Simulation summary

[transition-state theory on rev-vdW-DF2//r²SCAN+rVV10] amorphous HfO2 surface with an OH density of 6.7 nm⁻², reaction Mo(NMe2)4 → Mo(NMe2)3* + NMe2* (Mo(NMe2)4 = tetrakis(dimethylamido)molybdenum), 1.19 nm² cell, gas at 10 Pa (remark: this method missed its lab check on sticking probabilities; a lower path may exist; a spin crossing wasn't calculated; a structure isn't fully relaxed; crowded by its periodic images; one patch of a glass that a learned potential made; other bonds change too; the path was followed in a higher electronic state; the product can fall back, so it assumes a further step that takes 1 s; with estimated vibrations): base-10 logarithm of the per-site net rate in s⁻¹ at 150 °C, assuming no competing reactions = -21.7, base-10 logarithm of the per-site net rate in s⁻¹ at 250 °C, assuming no competing reactions = -21.2, base-10 logarithm of the per-site net rate in s⁻¹ at 350 °C, assuming no competing reactions = -20.9, base-10 logarithm of the per-site net rate in s⁻¹ at 450 °C, assuming no competing reactions = -20.7
[transition-state theory on optB88-vdW//r²SCAN+rVV10] bare W(110) surface, reaction Hf(NMe2)4 → C8H23HfN4* + H* (by C-H scission; Hf(NMe2)4 = tetrakis(dimethylamido)hafnium) at a full inhibitor layer of (tert-butyl)(dimethylamino)dimethylsilane (bound by SiMe2(tBu)(NMe2) → SiC8H20N* + ½ H2; 2.0 per nm²), 1.48 nm² cell, gas at 10 Pa (remark: not checked against measurements; the inhibitors move aside, over an unknown barrier; with estimated vibrations): activation energy for reaction out of the adsorbed state from the Arrhenius equation at 250 °C = 2.45 eV, common logarithm of the forward reaction rate coefficient (per second, from the adsorbed state) at 250 °C = -15.1, log10 of the reactive uptake coefficient at 250 °C = -26.1
[optB88-vdW//r²SCAN+rVV10] a-Si3N4 with an areal density of 4.3 per nm² for NH2 and 4.3 per nm² for NH, reaction [C7H5O2]* + Hf(NMe2)4 → NMe2* + [C7H5O2]Hf(NMe2)3 (Hf(NMe2)4 = tetrakis(dimethylamido)hafnium) at a full inhibitor layer of benzoic acid (bound by PhCOOH + NH2* → C7H5O2* + NH3; 4.3 per nm²), less one molecule per cell,, 1.16 nm² cell (remark: not checked against measurements; from a constrained structure, not a true saddle; its edge-sharing tetrahedra may be unusually reactive; one patch of a glass that a learned potential made; the slab has a lower form): apparent barrier (transition state vs. separated reactants) = 3.49 eV, reaction barrier from the adsorbed state = 4.49 eV
[transition-state theory on r²SCAN+rVV10] α-cristobalite SiO2(101) slab terminated with NH2 at 4.9 groups/nm², reaction N-H* + RuCp2 → N-Ru(C5H5)* + CpH (RuCp2 = bis(cyclopentadienyl)ruthenium), 1.63 nm² cell, gas at 10 Pa (remark: this method missed its lab check on sticking probabilities; a higher saddle may lie on the way; the slab has a lower form; the surface is metastable, as it has a lower form): activation energy for reaction out of the adsorbed state from the Arrhenius equation at 250 °C = 2.37 eV, base-10 logarithm of the Arrhenius A factor for reaction from the adsorbed precursor state in s⁻¹ at 250 °C = 12.2, common logarithm of the forward reaction rate coefficient (per second, from the adsorbed state) at 250 °C = -10.7, log10 of the backward rate constant (s⁻¹) at 250 °C = 8.0, log10 of the reactive uptake coefficient at 250 °C = -21.1
[transition-state theory on rev-vdW-DF2//r²SCAN+rVV10] wurtzite CoO(0001) with 5.7 bridging OH per nm² (a model of cobalt's native oxide), MoO2Cl2 adsorbed on a full inhibitor layer of butylphosphonic acid (bound by BuPO3H2 → PC4H10O3* + H*; 2.8 per nm²), less one molecule per cell,, 1.40 nm² cell, gas at 10 Pa (remark: not checked against measurements; this method nearly closes the oxide's gap; with estimated vibrations): base-10 logarithm of the equilibrium fractional coverage of the intact adsorbate at 400 °C, without reactions = -0.6
[transition-state theory on rev-vdW-DF2//r²SCAN+rVV10] bare TiN(100) surface, MoO2Cl2 adsorbed on a full inhibitor layer of hexafluoroacetylacetone (enol) (bound by Hhfac → C5HO2F6* + ½ H2; 2.8 per nm²), less one molecule per cell,, 1.78 nm² cell (remark: not checked against measurements; its electronic state is in doubt; with estimated vibrations): Arrhenius activation energy of molecular desorption at 400 °C = 2.18 eV, log10(k_des/s⁻¹) for molecular desorption at 250 °C = -1.9, log10(k_des/s⁻¹) for molecular desorption at 400 °C = 2.8, log10(k_des/s⁻¹) for molecular desorption at 550 °C = 5.8
[transition-state theory on optB88-vdW//r²SCAN+rVV10] model ruthenium native oxide, disordered RuO2 on Ru(0001), OH density 3.8 per nm², reaction O-H* + Ru(EtCp)2 → O-Ru(EtCp)* + EtCpH (Ru(EtCp)2 = bis(ethylcyclopentadienyl)ruthenium) at a full inhibitor layer of bis(dimethylamino)dimethylsilane (bound by SiMe2(NMe2)2 + H* → SiC4H12N* + C2H7N; 1.9 per nm²), less one molecule per cell,, 1.57 nm² cell, gas at 10 Pa (remark: not checked against measurements; its electronic state is in doubt; one patch of a glass that a learned potential made; with estimated vibrations): base-10 logarithm of the per-site net rate in s⁻¹ at 150 °C, assuming no competing reactions = -5.9, base-10 logarithm of the per-site net rate in s⁻¹ at 250 °C, assuming no competing reactions = -5.1, base-10 logarithm of the per-site net rate in s⁻¹ at 350 °C, assuming no competing reactions = -4.5
[r²SCAN+rVV10] bare Ru(0001), bis(N,N'-diisopropylacetamidinato)cobalt adsorbed, 1.57 nm² cell (remark: the adsorbed molecule has a nearly broken bond): molecular E_ads, negative for exothermic adsorption = -4.34 eV
[transition-state theory on optB88-vdW//r²SCAN+rVV10] bare Mo(110) surface, reaction InCp → C5H4In* + H* (by C-H scission; InCp = (cyclopentadienyl)indium) at a full inhibitor layer of aniline (bound by aniline → C6H6N* + ½ H2; 2.6 per nm²), 1.54 nm² cell, gas at 10 Pa (remark: not checked against measurements; an unconfirmed saddle; the inhibitors move aside, over an unknown barrier; with estimated vibrations): common logarithm of the forward reaction rate coefficient (per second, from the adsorbed state) at 250 °C = -4.2
[transition-state theory on ωB97M-V//r²SCAN+rVV10] amorphous MoO3 with 4.1 OH per nm² (a model of molybdenum's native oxide), carrying the product of MoOCl4 → MoOCl3* + Cl*, reaction MoOCl3* + H2 → MoHCl3(OH)*, 1.46 nm² cell, gas at 10 Pa (remark: not checked against measurements; one patch of a glass that a learned potential made; the precursor's own reaction is doubtful; the product can fall back, so it assumes a further step that takes 1 s; with estimated vibrations): base-10 logarithm of the per-site net rate in s⁻¹ at 150 °C, assuming no competing reactions = -26.0, base-10 logarithm of the per-site net rate in s⁻¹ at 250 °C, assuming no competing reactions = -21.6, base-10 logarithm of the per-site net rate in s⁻¹ at 350 °C, assuming no competing reactions = -20.0, base-10 logarithm of the per-site net rate in s⁻¹ at 450 °C, assuming no competing reactions = -18.9
[transition-state theory on optB88-vdW//r²SCAN+rVV10] native copper oxide modeled as Cu2O(100) with 5.6 bridging OH nm⁻², reaction O-[C6H11]* + Ru(EtCp)2 → O-Ru(EtCp)* + [C6H11]EtCp (Ru(EtCp)2 = bis(ethylcyclopentadienyl)ruthenium) at a full inhibitor layer of 3-hexyne (bound by hexyne + H* → C6H11*; 2.8 per nm²), 1.43 nm² cell, gas at 10 Pa (remark: not checked against measurements; from a constrained structure, not a true saddle; with estimated vibrations): common logarithm of the forward reaction rate coefficient (per second, from the adsorbed state) at 250 °C = -33.8
[r²SCAN+rVV10] amorphous InGaZnO4 with 6.9 OH per nm², tricarbonyl(2,3-dimethylbutadiene)ruthenium adsorbed, 1.16 nm² cell (remark: one patch of a glass that a learned potential made; the slab has a lower form): adsorption-induced change in cell dipole moment, positive with the positive end outward = -0.12 e Å, ZPVE contribution to the adsorption energy = 0.02 eV, harmonic adsorption entropy at 250 °C and 1 bar = -193 J/(mol K)
[r²SCAN+rVV10] bare Cu(111) surface, reaction [C3H2N2]H* + HfCl4 → [C3H2N2]HfCl3* + HCl at a full inhibitor layer of imidazole (bound by imidazole → C3H3N2* + ½ H2; 6.1 per nm²), 1.48 nm² cell (remark: not checked against measurements): apparent barrier (transition state vs. separated reactants) = 1.82 eV, reaction barrier from the adsorbed state = 2.28 eV, ΔEr for non-interacting reactants going to non-interacting products = 1.73 eV
[transition-state theory on r²SCAN+rVV10] amorphous Al2O3 surface with an OH density of 7.2 nm⁻², reaction O-[C3H9Si]* + InMe3 → O-InMe2* + [C3H9Si]Me (InMe3 = trimethylindium) at a full inhibitor layer of (dimethylamino)trimethylsilane (bound by SiMe3(NMe2) + H* → SiC3H9* + C2H7N; 2.7 per nm²), less one molecule per cell,, 1.11 nm² cell, gas at 10 Pa (remark: not checked against measurements; one patch of a glass that a learned potential made; the slab has a lower form; with estimated vibrations): base-10 logarithm of the per-site net rate in s⁻¹ at 150 °C, assuming no competing reactions = -28.4, base-10 logarithm of the per-site net rate in s⁻¹ at 250 °C, assuming no competing reactions = -23.4, base-10 logarithm of the per-site net rate in s⁻¹ at 350 °C, assuming no competing reactions = -20.0
[r²SCAN+rVV10] bare Co(0001) surface, reaction Hf(OiPr)4 → C12H27HfO4* + H* (by C-H scission; Hf(OiPr)4 = tetraisopropoxohafnium), 1.47 nm² cell: Bader net atomic charge of the reacting Co at the saddle point = 0.05 e, Bader net atomic charge of the reacting C at the saddle point = 0.78 e, Bader net atomic charge of the reacting H at the saddle point = -0.27 e
[rev-vdW-DF2//r²SCAN+rVV10] amorphous WO3 with 4.1 OH per nm² (a model of tungsten's native oxide), carrying the product of O-H* + MoO2Br2 → O-MoO2Br* + HBr, reaction MoO2Br* + H2 → (MoO2Br·H2)* (with its H-H bond parted), 1.46 nm² cell (remark: not checked against measurements; one patch of a glass that a learned potential made; the path was followed in a higher electronic state): energy of the adsorbed products relative to the separated reactants = 0.04 eV